First-principles data

We ran optB88-vdW on Ti3CN2 (Immm) and found that its mean density of states in a window of roughly ±0.2 eV centred on EF is 0.363 states/eV per atom.